First-principles data

formula & symmetry & theory & B$_0$ [GPa] & experimental value \\
\hline
orthorhombic Y$_9$ZnGa$_2$ & Cmmm, No. 65 & PBEsol & 49 & - \\
monoclinic lead monoselenide & C2/m, No. 12 & rev-vdW-DF2 & 23 & PbSe (cubic, Fm-3m): bulk modulus 54 GPa (from single-crystal elastic constants) \\
V5Se2S2 & C2/m & PET-OMat-S (machine-learned potential) & 103 & - \\
orthorhombic VNi$_5$ & Cmmm, No. 65 & PET-OMat-S (machine-learned potential) & 201 & - \\